Calculations on Ga at the Σ5 (210)[001] symmetric tilt grain boundary in bcc Mo (most stable site, one solute atom per 0.89 nm²) with r²SCAN yield a closest Ga-Mo separation at the solute atom of 2.54 Å, a net Bader charge of the Ga solute of -0.39 e and a Ga solute Voronoi volume of 15.0 Å3.